Computed values

Task: estimate the HSE06 result for the point defect Moᵢ in diamond cubic silicon in Fd3̄m (charge +1, spin 1/2, about C3v symmetry, nucleus: Si with 4 Si at 2.34 to 2.35 Å, 4.83 Å from the atom with the most spin) (remark: sensitive to the k-mesh).
Answer: site spin magnetisation (Voronoi-cell integration) 0.053 electrons, Ns↑ − Ns↓ in the atom's PAW sphere 0.005 electrons, Np↑ − Np↓ in the atom's PAW sphere 0.025 electrons and d-projected spin magnetization within the atom's PAW sphere 0.001 electrons